Relaxed structures from a DFT study of TaF5 adsorbed on TiN(111), with a full layer of NH in the places of the next N

They can include metastable forms and reference structures, such as a clean host or a free molecule. Learned potentials proposed many of the starting structures, and made any amorphous part.

A slab (F5H12N48O12TaTi48), relaxed in r2SCAN+rVV10 with the first 48 atoms held:
126
Lattice="10.3475 0 0 -5.1737 8.9612 0 0 0 31" pbc="T T F"
O 1.725 0 5
O 6.898 0 5
O -0.862 1.494 5
O 4.311 1.494 5
O 1.725 2.987 5
O 6.898 2.987 5
O -0.862 4.481 5
O 4.311 4.481 5
O -3.449 5.974 5
O 1.725 5.974 5
O -0.862 7.468 5
O 4.311 7.468 5
Ti 3.449 0 5.95
Ti 8.623 0 5.95
Ti 0.862 1.494 5.95
Ti 6.036 1.494 5.95
Ti -1.725 2.987 5.95
Ti 3.449 2.987 5.95
Ti 0.862 4.481 5.95
Ti 6.036 4.481 5.95
Ti -1.725 5.974 5.95
Ti 3.449 5.974 5.95
Ti -4.311 7.468 5.95
Ti 0.862 7.468 5.95
N 0 0 7.17
N 5.174 0 7.17
N 2.587 1.494 7.17
N 7.761 1.494 7.17
N 0 2.987 7.17
N 5.174 2.987 7.17
N -2.587 4.481 7.17
N 2.587 4.481 7.17
N 0 5.974 7.17
N 5.174 5.974 7.17
N -2.587 7.468 7.17
N 2.587 7.468 7.17
Ti 1.725 0 8.389
Ti 6.898 0 8.389
Ti -0.862 1.494 8.389
Ti 4.311 1.494 8.389
Ti 1.725 2.987 8.389
Ti 6.898 2.987 8.389
Ti -0.862 4.481 8.389
Ti 4.311 4.481 8.389
Ti -3.449 5.974 8.389
Ti 1.725 5.974 8.389
Ti -0.862 7.468 8.389
Ti 4.311 7.468 8.389
N 0.859 1.497 9.61
N 6.035 1.491 9.61
N 3.446 2.988 9.609
N 8.621 2.988 9.61
N 0.86 4.484 9.611
N 6.033 4.477 9.611
N -1.726 5.976 9.612
N 3.454 5.976 9.612
N -4.308 7.467 9.613
N 0.867 7.467 9.61
N -1.726 8.959 9.612
N 3.454 8.96 9.612
Ti 2.582 1.491 10.833
Ti 7.761 1.491 10.823
Ti -0.007 2.997 10.832
Ti 5.165 2.978 10.834
Ti -2.589 4.487 10.837
Ti 2.588 4.485 10.825
Ti -0.001 5.984 10.838
Ti 5.186 5.979 10.843
Ti -2.587 7.467 10.838
Ti 2.589 7.469 10.832
Ti -5.163 8.958 10.843
Ti 0.001 8.954 10.831
N 4.307 1.495 12.046
N 9.484 1.492 12.046
N 1.723 2.993 12.046
N 6.896 2.981 12.044
N 4.311 4.482 12.047
N 1.726 5.976 12.05
N 1.724 8.959 12.049
N -0.866 4.484 12.052
N -3.446 5.982 12.064
N -0.87 7.467 12.058
N 4.334 7.469 12.062
N -3.451 8.958 12.057
Ti 3.452 0.06 13.233
Ti 8.631 0 13.287
Ti 0.866 1.505 13.287
Ti 6.033 1.49 13.287
Ti 3.445 3.003 13.296
Ti 8.619 2.98 13.291
Ti 0.857 4.493 13.289
Ti 6.035 4.479 13.284
Ti -1.726 5.93 13.273
Ti 3.457 5.983 13.287
Ti -4.293 7.475 13.322
Ti 0.864 7.47 13.286
N 0 0.017 14.34
N 2.588 1.517 14.323
N 7.756 1.486 14.35
N -0.003 2.988 14.347
N 5.171 2.985 14.348
N 7.76 4.448 14.323
N 5.176 5.961 14.34
N 2.585 4.49 14.351
N -0.002 5.976 14.351
N 2.59 7.469 14.35
N -0.013 8.953 14.355
N -2.579 7.434 14.639
H -1.58 7.639 14.833
H 2.561 1.41 15.335
H 7.715 4.518 15.337
H 5.192 0.002 15.371
H 7.751 1.485 15.365
H -0.003 2.973 15.362
H 5.174 2.986 15.364
H 2.571 4.479 15.366
H -0.012 6.006 15.367
H 5.128 5.977 15.354
H 2.583 7.462 15.367
H 5.146 8.941 15.355
F 5.575 7.463 16.747
F 2.288 0.353 16.848
Ta -2.871 7.406 16.809
F -0.953 7.367 16.804
F -3.004 5.505 16.853
F -2.812 7.412 18.679

A slab (F5H12N48O12TaTi48), relaxed in r2SCAN+rVV10 with the first 48 atoms held:
126
Lattice="10.3475 0 0 -5.1737 8.9612 0 0 0 31" pbc="T T F"
O 1.725 0 5
O 6.898 0 5
O -0.862 1.494 5
O 4.311 1.494 5
O 1.725 2.987 5
O 6.898 2.987 5
O -0.862 4.481 5
O 4.311 4.481 5
O -3.449 5.974 5
O 1.725 5.974 5
O -0.862 7.468 5
O 4.311 7.468 5
Ti 3.449 0 5.95
Ti 8.623 0 5.95
Ti 0.862 1.494 5.95
Ti 6.036 1.494 5.95
Ti -1.725 2.987 5.95
Ti 3.449 2.987 5.95
Ti 0.862 4.481 5.95
Ti 6.036 4.481 5.95
Ti -1.725 5.974 5.95
Ti 3.449 5.974 5.95
Ti -4.311 7.468 5.95
Ti 0.862 7.468 5.95
N 0 0 7.17
N 5.174 0 7.17
N 2.587 1.494 7.17
N 7.761 1.494 7.17
N 0 2.987 7.17
N 5.174 2.987 7.17
N -2.587 4.481 7.17
N 2.587 4.481 7.17
N 0 5.974 7.17
N 5.174 5.974 7.17
N -2.587 7.468 7.17
N 2.587 7.468 7.17
Ti 1.725 0 8.389
Ti 6.898 0 8.389
Ti -0.862 1.494 8.389
Ti 4.311 1.494 8.389
Ti 1.725 2.987 8.389
Ti 6.898 2.987 8.389
Ti -0.862 4.481 8.389
Ti 4.311 4.481 8.389
Ti -3.449 5.974 8.389
Ti 1.725 5.974 8.389
Ti -0.862 7.468 8.389
Ti 4.311 7.468 8.389
N 3.453 0.001 9.613
N 8.628 0.001 9.61
N 0.867 1.492 9.612
N 6.034 1.494 9.612
N 3.446 2.992 9.612
N 8.622 2.984 9.612
N 0.86 4.481 9.608
N 6.034 4.48 9.61
N -1.728 5.972 9.609
N 3.447 5.977 9.608
N -4.306 7.469 9.613
N 0.86 7.471 9.611
Ti 0.001 0.002 10.832
Ti 5.173 0.006 10.838
Ti 2.595 1.49 10.84
Ti 7.757 1.484 10.839
Ti 0.004 2.986 10.825
Ti 5.172 2.984 10.837
Ti 2.577 4.496 10.836
Ti 7.754 4.477 10.83
Ti -0.006 5.978 10.832
Ti 5.171 5.976 10.822
Ti -2.571 7.473 10.847
Ti 2.59 7.476 10.828
N -0.861 1.491 12.05
N 1.723 2.987 12.048
N -0.863 4.478 12.046
N 4.309 4.487 12.044
N -3.449 5.976 12.045
N 1.721 5.974 12.045
N 4.309 7.471 12.05
N 1.747 0 12.062
N 6.891 0.003 12.057
N 4.316 1.486 12.066
N 6.895 2.986 12.05
N -0.866 7.473 12.055
Ti 0.865 7.415 13.209
Ti 3.464 -0.001 13.327
Ti 8.62 0.005 13.296
Ti 0.871 1.49 13.29
Ti 6.034 1.542 13.29
Ti 3.448 2.998 13.273
Ti 8.621 2.982 13.284
Ti 0.859 4.474 13.302
Ti 6.034 4.497 13.287
Ti -1.717 5.97 13.296
Ti 3.444 5.985 13.289
Ti -4.305 7.471 13.282
N 2.588 1.498 14.345
N 7.767 1.498 14.339
N 5.177 3.023 14.326
N 7.759 4.479 14.345
N -0.002 5.96 14.331
N 5.168 5.981 14.349
N -2.591 7.447 14.33
N -5.172 8.958 14.349
N 0.002 2.979 14.351
N 2.586 4.483 14.352
N 2.565 7.481 14.362
N 5.185 0.069 14.646
H 0.953 8.643 14.865
H 5.095 2.975 15.338
H 0.034 6.066 15.342
H -2.608 7.498 15.345
H 2.56 1.534 15.36
H 7.712 1.462 15.355
H -0.024 2.974 15.366
H 2.596 4.453 15.367
H 7.754 4.465 15.36
H 5.167 5.97 15.364
H 2.592 7.397 15.376
H 5.173 8.948 15.365
Ta 4.894 0.181 16.816
F 4.301 1.993 16.768
F 0.256 7.308 16.843
F -2.116 8.636 16.791
F 6.722 0.739 16.872
F 4.899 0.18 18.686

A slab (F5H12N48O12TaTi48), relaxed in r2SCAN+rVV10 with the first 48 atoms held:
126
Lattice="10.3475 0 0 -5.1737 8.9612 0 0 0 31" pbc="T T F"
O 1.725 0 5
O 6.898 0 5
O -0.862 1.494 5
O 4.311 1.494 5
O 1.725 2.987 5
O 6.898 2.987 5
O -0.862 4.481 5
O 4.311 4.481 5
O -3.449 5.974 5
O 1.725 5.974 5
O -0.862 7.468 5
O 4.311 7.468 5
Ti 3.449 0 5.95
Ti 8.623 0 5.95
Ti 0.862 1.494 5.95
Ti 6.036 1.494 5.95
Ti -1.725 2.987 5.95
Ti 3.449 2.987 5.95
Ti 0.862 4.481 5.95
Ti 6.036 4.481 5.95
Ti -1.725 5.974 5.95
Ti 3.449 5.974 5.95
Ti -4.311 7.468 5.95
Ti 0.862 7.468 5.95
N 0 0 7.17
N 5.174 0 7.17
N 2.587 1.494 7.17
N 7.761 1.494 7.17
N 0 2.987 7.17
N 5.174 2.987 7.17
N -2.587 4.481 7.17
N 2.587 4.481 7.17
N 0 5.974 7.17
N 5.174 5.974 7.17
N -2.587 7.468 7.17
N 2.587 7.468 7.17
Ti 1.725 0 8.389
Ti 6.898 0 8.389
Ti -0.862 1.494 8.389
Ti 4.311 1.494 8.389
Ti 1.725 2.987 8.389
Ti 6.898 2.987 8.389
Ti -0.862 4.481 8.389
Ti 4.311 4.481 8.389
Ti -3.449 5.974 8.389
Ti 1.725 5.974 8.389
Ti -0.862 7.468 8.389
Ti 4.311 7.468 8.389
N 3.451 -0.001 9.612
N 8.627 -0.001 9.609
N 0.867 1.494 9.612
N 6.034 1.491 9.612
N -1.723 2.985 9.608
N 3.446 2.991 9.61
N 0.862 4.486 9.612
N 6.035 4.479 9.608
N -1.726 5.969 9.612
N 3.446 5.978 9.612
N -4.309 7.467 9.61
N 0.86 7.47 9.613
Ti 2.598 1.497 10.841
Ti 7.763 1.488 10.831
Ti 0.001 2.992 10.826
Ti 5.166 2.986 10.828
Ti 2.586 4.482 10.833
Ti 7.755 4.467 10.835
Ti -0.002 5.986 10.843
Ti 5.175 5.972 10.822
Ti -2.581 7.469 10.837
Ti 2.577 7.477 10.845
Ti -5.164 8.959 10.831
Ti -0.002 8.96 10.838
N -0.859 1.496 12.047
N 6.902 2.985 12.043
N -0.861 4.48 12.048
N 4.311 4.478 12.049
N 6.894 5.968 12.044
N 4.31 7.467 12.044
N 4.313 1.487 12.058
N 1.726 2.99 12.05
N 1.714 5.994 12.062
N -0.856 7.477 12.066
N -3.445 8.96 12.051
N 1.724 8.957 12.055
Ti 6.085 1.527 13.212
Ti 8.629 0.013 13.294
Ti 0.875 1.498 13.286
Ti -1.709 2.992 13.301
Ti 3.454 2.987 13.295
Ti 0.869 4.493 13.289
Ti 6.036 4.477 13.288
Ti -1.726 5.971 13.275
Ti 3.448 5.983 13.283
Ti 0.861 7.484 13.327
Ti 6.031 7.463 13.287
Ti -1.759 8.937 13.288
N 0.003 0 14.345
N 2.582 1.497 14.34
N 7.775 1.501 14.329
N 2.59 4.485 14.35
N -0.005 5.973 14.346
N 5.171 5.966 14.349
N -2.62 7.452 14.325
N 2.607 7.476 14.331
N 0.007 2.993 14.351
N 5.175 2.963 14.362
N 7.76 4.478 14.351
N -0.062 8.935 14.646
H 4.966 0.981 14.863
H 7.658 1.467 15.339
H -2.544 7.402 15.337
H 2.562 7.429 15.345
H 2.633 1.469 15.356
H 0.01 2.968 15.366
H 5.216 3.025 15.377
H -2.582 4.491 15.367
H 2.586 4.481 15.366
H -0.026 5.923 15.36
H 5.168 5.965 15.364
H 5.173 8.955 15.36
F 6.543 0.989 16.847
F -1.324 7.246 16.778
F 1.306 7.245 16.781
Ta -0.007 8.625 16.815
F 3.823 1.025 16.864
F -0.016 8.632 18.685

A slab (F5H12N48O12TaTi48), relaxed in rev-vdW-DF2 with the first 48 atoms held:
126
Lattice="10.362 0 0 -5.181 8.9737 0 0 0 31.0434" pbc="T T F"
O 1.727 0 5.007
O 6.908 0 5.007
O -0.863 1.496 5.007
O 4.317 1.496 5.007
O 1.727 2.991 5.007
O 6.908 2.991 5.007
O -0.863 4.487 5.007
O 4.317 4.487 5.007
O -3.454 5.982 5.007
O 1.727 5.982 5.007
O -0.863 7.479 5.007
O 4.317 7.479 5.007
Ti 3.454 0 5.958
Ti 8.635 0 5.958
Ti 0.863 1.496 5.958
Ti 6.045 1.496 5.958
Ti -1.727 2.991 5.958
Ti 3.454 2.991 5.958
Ti 0.863 4.487 5.958
Ti 6.045 4.487 5.958
Ti -1.727 5.982 5.958
Ti 3.454 5.982 5.958
Ti -4.317 7.479 5.958
Ti 0.863 7.479 5.958
N 0 0 7.18
N 5.181 0 7.18
N 2.591 1.496 7.18
N 7.772 1.496 7.18
N 0 2.991 7.18
N 5.181 2.991 7.18
N -2.591 4.487 7.18
N 2.591 4.487 7.18
N 0 5.982 7.18
N 5.181 5.982 7.18
N -2.591 7.479 7.18
N 2.591 7.479 7.18
Ti 1.727 0 8.401
Ti 6.908 0 8.401
Ti -0.863 1.496 8.401
Ti 4.317 1.496 8.401
Ti 1.727 2.991 8.401
Ti 6.908 2.991 8.401
Ti -0.863 4.487 8.401
Ti 4.317 4.487 8.401
Ti -3.454 5.982 8.401
Ti 1.727 5.982 8.401
Ti -0.863 7.479 8.401
Ti 4.317 7.479 8.401
N 8.64 -0.001 9.625
N 0.86 1.499 9.623
N 6.043 1.494 9.622
N 3.451 2.992 9.622
N 8.633 2.993 9.623
N 0.861 4.491 9.624
N 6.042 4.484 9.624
N -1.728 5.984 9.625
N 3.459 5.985 9.625
N -4.314 7.478 9.626
N 0.868 7.478 9.623
N -1.729 8.972 9.625
Ti 2.585 1.495 10.847
Ti 7.772 1.494 10.839
Ti -0.007 3.001 10.848
Ti 5.173 2.982 10.85
Ti 2.592 4.492 10.841
Ti 2.594 7.48 10.847
Ti 0.002 8.967 10.845
Ti -2.593 4.493 10.852
Ti -0.001 5.993 10.854
Ti 5.192 5.988 10.858
Ti -2.59 7.478 10.855
Ti -5.169 8.971 10.858
N -0.864 1.495 12.061
N 4.312 1.496 12.061
N 1.726 2.997 12.061
N 6.905 2.986 12.06
N -0.868 4.491 12.068
N 4.317 4.488 12.062
N -3.451 5.992 12.08
N 1.728 5.985 12.065
N -0.872 7.478 12.075
N 4.342 7.479 12.078
N -3.455 8.97 12.073
N 1.727 8.972 12.064
Ti 3.458 0.061 13.248
Ti 8.642 -0.001 13.3
Ti 0.866 1.506 13.301
Ti 6.041 1.494 13.3
Ti 3.448 3.007 13.311
Ti 8.63 2.983 13.305
Ti 0.858 4.497 13.303
Ti 6.042 4.485 13.295
Ti -1.728 5.939 13.294
Ti 3.459 5.991 13.3
Ti -4.296 7.484 13.344
Ti 0.863 7.481 13.298
N 2.592 1.518 14.349
N 7.772 4.453 14.348
N -0.001 0.018 14.364
N 7.766 1.488 14.376
N -0.002 2.992 14.373
N 5.179 2.99 14.374
N 2.589 4.496 14.377
N -0.001 5.983 14.374
N 5.182 5.97 14.365
N 2.593 7.48 14.376
N -0.015 8.966 14.382
N -2.585 7.44 14.677
H -1.58 7.679 14.86
H 5.209 0.014 15.407
H 2.572 1.41 15.37
H 7.763 1.488 15.4
H -0.004 2.979 15.397
H 5.182 2.993 15.399
H 2.575 4.488 15.401
H 7.721 4.524 15.371
H -0.009 6.014 15.399
H 5.133 5.987 15.389
H 2.585 7.474 15.401
H 5.152 8.947 15.388
F 5.589 7.499 16.797
F 2.357 0.354 16.903
F -3.025 5.493 16.901
F -0.932 7.33 16.856
Ta -2.86 7.406 16.866
F -2.809 7.406 18.75

A slab (F5H12N48O12TaTi48), relaxed in vdW-DF2 with the first 48 atoms held:
126
Lattice="10.6041 0 0 -5.3021 9.1834 0 0 0 31.7688" pbc="T T F"
O 1.768 0 5.124
O 7.069 0 5.124
O -0.883 1.531 5.124
O 4.418 1.531 5.124
O 1.768 3.061 5.124
O 7.069 3.061 5.124
O -0.883 4.592 5.124
O 4.418 4.592 5.124
O -3.535 6.122 5.124
O 1.768 6.122 5.124
O -0.883 7.653 5.124
O 4.418 7.653 5.124
Ti 3.534 0 6.098
Ti 8.837 0 6.098
Ti 0.883 1.531 6.098
Ti 6.186 1.531 6.098
Ti -1.768 3.061 6.098
Ti 3.534 3.061 6.098
Ti 0.883 4.592 6.098
Ti 6.186 4.592 6.098
Ti -1.768 6.122 6.098
Ti 3.534 6.122 6.098
Ti -4.418 7.653 6.098
Ti 0.883 7.653 6.098
N 0 0 7.348
N 5.302 0 7.348
N 2.651 1.531 7.348
N 7.953 1.531 7.348
N 0 3.061 7.348
N 5.302 3.061 7.348
N -2.651 4.592 7.348
N 2.651 4.592 7.348
N 0 6.122 7.348
N 5.302 6.122 7.348
N -2.651 7.653 7.348
N 2.651 7.653 7.348
Ti 1.768 0 8.597
Ti 7.069 0 8.597
Ti -0.883 1.531 8.597
Ti 4.418 1.531 8.597
Ti 1.768 3.061 8.597
Ti 7.069 3.061 8.597
Ti -0.883 4.592 8.597
Ti 4.418 4.592 8.597
Ti -3.535 6.122 8.597
Ti 1.768 6.122 8.597
Ti -0.883 7.653 8.597
Ti 4.418 7.653 8.597
N 0.88 1.533 9.845
N 6.187 1.529 9.842
N -1.768 3.063 9.847
N 3.532 3.063 9.843
N 3.538 6.124 9.85
N 0.888 7.651 9.845
N -1.77 9.18 9.848
N 8.842 -0.001 9.85
N 0.881 4.596 9.85
N 6.183 4.588 9.851
N -1.769 6.123 9.85
N -4.415 7.652 9.851
Ti 2.638 1.536 11.089
Ti 7.949 1.535 11.088
Ti 5.289 3.041 11.103
Ti -0.007 3.063 11.099
Ti -2.648 4.598 11.107
Ti 2.659 4.593 11.093
Ti -0.009 6.139 11.117
Ti 5.31 6.131 11.113
Ti -2.653 7.646 11.108
Ti 2.648 7.65 11.099
Ti -5.283 9.178 11.122
Ti 0.012 9.174 11.086
N -0.882 1.529 12.339
N 4.417 1.535 12.328
N 1.768 3.062 12.343
N 7.067 3.054 12.336
N -0.888 4.597 12.35
N 4.415 4.59 12.341
N 1.766 6.126 12.343
N 1.763 9.182 12.342
N -3.526 6.136 12.369
N -0.892 7.652 12.355
N 4.437 7.653 12.356
N -3.535 9.178 12.353
Ti 3.56 0.081 13.488
Ti 8.851 0.001 13.603
Ti 0.901 1.54 13.637
Ti 6.197 1.532 13.624
Ti -1.763 3.052 13.617
Ti 3.529 3.087 13.641
Ti 0.876 4.608 13.607
Ti 6.178 4.583 13.586
Ti 3.536 6.138 13.618
Ti 0.873 7.664 13.639
Ti -1.782 6.079 13.655
Ti -4.409 7.649 13.681
N -0.003 0.021 14.673
N 5.286 -0.001 14.689
N 2.655 1.538 14.674
N 7.951 1.526 14.688
N 0 3.062 14.685
N 5.3 3.058 14.689
N 7.952 4.547 14.668
N 2.651 4.6 14.691
N 0.009 6.124 14.681
N 5.288 6.111 14.678
N 2.65 7.658 14.687
N -2.682 7.521 15.04
H -1.892 8.152 15.256
H 5.271 0.068 15.707
H 2.712 1.446 15.688
H 7.956 1.512 15.708
H -0.001 3.069 15.705
H 5.317 3.073 15.709
H 7.872 4.548 15.684
H 2.624 4.602 15.711
H 5.28 6.039 15.695
H -0.04 6.134 15.701
H 2.656 7.663 15.707
H 5.296 9.159 15.692
F 6.907 5.59 17.159
F -1.137 6.59 17.337
Ta -2.923 7.369 17.286
F 5.873 8.087 17.254
F -2.164 9.169 17.262
F -2.944 7.374 19.197
